Calculated properties

Task: estimate the DFT (PBE) result for a (110) thin film of TaC (about 9 Å thick, with hafnium in place of the outermost tantalum).
Answer: D(E) averaged from about 0.2 eV below to about 0.2 eV above EF 0.368 states/eV per atom